Compound & Space group & Case & Functional & Result \\
\hline
Fe₅Al₆ & #12 & nickel replacing iron (8-fold site), 1 in 15 & AM05 & electronic DOS in a window of about ±0.4 eV centered on the Fermi energy 0.933 states/eV per atom; spin polarisation in the vicinity of the Fermi level -43.13 %; net spin magnetisation per cell 9.572 Bohr magnetons; largest local spin magnetic moment μ_spin 1.623 Bohr magnetons \\
Ca₂Cu₃O₅ & #65 & - & PBEsol & electronic DOS in a window of about ±0.4 eV centered on the Fermi energy 0.258 states/eV per atom \\
Cd₃Zn₂S₃Te₂ & #119 & (100) slab, 4.2 Å film & N12 & E_vac − E_CBM 3.29 eV \\
Cu₂InAlTe₄ & #121 & - & PBEsol & heat of formation -0.25 eV/atom \\